Simulation summary

When CaSc5V3 [P2_1/m] is calculated with the learned potential PET-OMATPES, at its own relaxed structure and not DFT's, the equilibrium volume predicted by a machine-learned interatomic potential is 22.73 Å³/atom, the ML-potential energy of formation for structures optimised with the same potential is 0.085 eV/atom and the MLIP energy above competing phases (MLIP-relaxed structures) is 85 meV atom⁻¹.
When EuNi3N3 [P4/mmm] is calculated with the learned potential PET-OMATPES, at its own relaxed structure and not DFT's, the equilibrium volume predicted by a machine-learned interatomic potential is 15.64 Å³/atom, the ML-potential energy of formation for structures optimised with the same potential is -0.278 eV/atom and the MLIP energy above competing phases (MLIP-relaxed structures) is 83 meV atom⁻¹.
When SrCu3O3 [P1] is calculated with the learned potential PET-MAD, at its own relaxed structure and not DFT's, the equilibrium volume predicted by a machine-learned interatomic potential is 14.23 Å³/atom, the ML-potential energy of formation for structures optimised with the same potential is -1.180 eV/atom and the MLIP energy above competing phases (MLIP-relaxed structures) is 137 meV atom⁻¹.
We ran the learned potential PET-MAD, at its own relaxed structure and not DFT's on BaAuInO4 [Pnna] and found that its equilibrium volume predicted by a machine-learned interatomic potential is 15.98 Å³/atom, its ML-potential energy of formation for structures optimised with the same potential is -1.656 eV/atom and its MLIP energy above competing phases (MLIP-relaxed structures) is 44 meV atom⁻¹.
We ran the learned potential PET-MAD, at its own relaxed structure and not DFT's on SrSc2SiO6 [P2_1/c] and found that its equilibrium volume predicted by a machine-learned interatomic potential is 12.47 Å³/atom, its ML-potential energy of formation for structures optimised with the same potential is -3.497 eV/atom and its MLIP energy above competing phases (MLIP-relaxed structures) is 84 meV atom⁻¹.
We ran the learned potential PET-MAD, at its own relaxed structure and not DFT's on Mg3N2 [C2/m] and found that its equilibrium volume predicted by a machine-learned interatomic potential is 12.34 Å³/atom, its ML-potential energy of formation for structures optimised with the same potential is -0.817 eV/atom and its MLIP energy above competing phases (MLIP-relaxed structures) is 107 meV atom⁻¹. Experimentally, Mg3N2 (Ia-3) has a formation enthalpy of -115.2 kcal/mol, or -0.9991 eV/atom (298 K).
When Sc4C5 [I4/mmm] is calculated with the learned potential PET-MAD, at its own relaxed structure and not DFT's, the equilibrium volume predicted by a machine-learned interatomic potential is 12.41 Å³/atom, the ML-potential energy of formation for structures optimised with the same potential is -0.555 eV/atom and the MLIP energy above competing phases (MLIP-relaxed structures) is 25 meV atom⁻¹.
We ran the learned potential PET-OMATPES, at its own relaxed structure and not DFT's on TiMo4Ga2 [R-3m] and found that its equilibrium volume predicted by a machine-learned interatomic potential is 15.33 Å³/atom, its ML-potential energy of formation for structures optimised with the same potential is 0.035 eV/atom and its MLIP energy above competing phases (MLIP-relaxed structures) is 307 meV atom⁻¹.
When ZnPdIrS4 [Imma] is calculated with the learned potential PET-MAD, at its own relaxed structure and not DFT's, the equilibrium volume predicted by a machine-learned interatomic potential is 18.09 Å³/atom, the ML-potential energy of formation for structures optimised with the same potential is -0.520 eV/atom and the MLIP energy above competing phases (MLIP-relaxed structures) is 117 meV atom⁻¹.
We ran the learned potential PET-MAD, at its own relaxed structure and not DFT's on BaBi2 [P21/m] and found that its equilibrium volume predicted by a machine-learned interatomic potential is 38.23 Å³/atom, its ML-potential energy of formation for structures optimised with the same potential is -0.817 eV/atom and its MLIP energy above competing phases (MLIP-relaxed structures) is -16 meV atom⁻¹.
When LaCo2F7 [Cc] is calculated with the learned potential PET-OMATPES, at its own relaxed structure and not DFT's, the equilibrium volume predicted by a machine-learned interatomic potential is 11.84 Å³/atom, the ML-potential energy of formation for structures optimised with the same potential is -3.086 eV/atom and the MLIP energy above competing phases (MLIP-relaxed structures) is 77 meV atom⁻¹.
When W2Si [Fddd] is calculated with the learned potential PET-MAD, at its own relaxed structure and not DFT's, the equilibrium volume predicted by a machine-learned interatomic potential is 14.38 Å³/atom, the ML-potential energy of formation for structures optimised with the same potential is -0.137 eV/atom and the MLIP energy above competing phases (MLIP-relaxed structures) is 18 meV atom⁻¹.